Simulation summary

Calculations on Ni$_5$Si$_3$ (C2/c) with DFT (r2SCAN) yield a Drude plasma frequency of 3.56 eV, a v$_F$,rms of 3.36 ×10⁵ m/s, a resistivity–mean free path product (ρλ) of 14.1 ×10⁻¹⁶ Ω m², an ω$_p$,min of 3.45 eV, a maximum Drude plasma frequency of 3.64 eV and a product of resistivity and electron mean free path along the most favourable axis of 13.5 ×10⁻¹⁶ Ω m².